elementary step MoOBr4* + * → MoBr4* + O* on Mo(321) by r2SCAN+rVV10//rev-vdW-DF2 (remark: this method puts whole depositions too far uphill) → ΔrE for separately adsorbed species -1.77 eV
reaction Ru(hfac)2* + H* → Ru(hfac)* + Hhfac* on Ru(0001), Hhfac: hexafluoroacetylacetone (enol), hfac: hexafluoroacetylacetonate by r2SCAN+rVV10//rev-vdW-DF2 (remark: this method puts whole depositions too far uphill) → ΔrE for separately adsorbed species 0.96 eV